Calculated properties

When a neutral In vacancy (site 1 of 2) in Sr9In3O2 (P-3m1) (28-atom cell, from the pure elements) is calculated with PET-OMat-S (machine-learned potential), the energy of formation is 1.91 eV.

When a neutral Au-on-Fe antisite in Sc2FeAu (P4/mmm) (32-atom cell, from the pure elements) is calculated with DFT (LDA) (remark: doubtful: it includes the strain energy of another functional's geometry), the energy of formation is -1.13 eV.

When a neutral Ag vacancy (14-fold site) in SrAg9Zn3 (P-1) (26-atom cell, from the pure elements) is calculated with MACE-MPA-0 (machine-learned potential), the energy of formation is 0.66 eV.

When the v_Ru⁰ defect (site 2 of 2) in Ru2Ni3CuAl6 (#99) (supercell size: 48 atoms, reference: pure elements) is calculated with PET-MAD-S 1.6 (machine-learned potential), the energy of formation is 1.43 eV.

When the O_i⁰ defect in ordered InP0.625Sb0.375 (#6) (supercell size: 32 atoms, reference: pure elements) is calculated with DFT (LDA) (remark: doubtful: it includes the strain energy of another functional's geometry), the energy of formation is -2.20 eV.

We ran SCAN+rVV10 on a neutral O interstitial in TaNb2Rh3 (P4/mmm) (24-atom cell, from the pure elements) (remark: doubtful: it includes the strain energy of another functional's geometry) and found that its energy of formation is -2.89 eV.

When the v_Cl⁰ defect in a sheet of CuC4N2H4Cl2 (supercell size: 26 atoms, reference: pure elements) is calculated with WC (remark: doubtful: it includes the strain energy of another functional's geometry), the energy of formation is 0.93 eV.

We ran r2SCAN+D3(BJ) on a neutral Al vacancy in Mg6GaAl (P4/mmm) (64-atom cell, from the pure elements) and found that its energy of formation is 1.04 eV.

When the Fe_Ti⁰ defect in Ti2FeIr (#123) (supercell size: 32 atoms, reference: pure elements) is calculated with DFT (r2SCAN) (remark: doubtful), the energy of formation is 0.95 eV.

We ran PET-MAD-S 1.6 (machine-learned potential) on the v_Si⁰ defect in HfTa2Si2 (#127) (supercell size: 40 atoms, reference: pure elements) and found that its energy of formation is 2.39 eV.

We ran hybrid DFT (HSE06) on the In_Zn⁰ defect in ZnInNO (#29) (supercell size: 32 atoms, reference: pure elements) (remark: doubtful: it includes the strain energy of another functional's geometry) and found that its energy of formation is 1.11 eV.

We ran revTPSS on the v_N⁰ defect (next to 6 Ta) in Ta2MoN3 (#187) (supercell size: 24 atoms, reference: pure elements) (remark: doubtful: it includes the strain energy of another functional's geometry) and found that its energy of formation is 4.13 eV.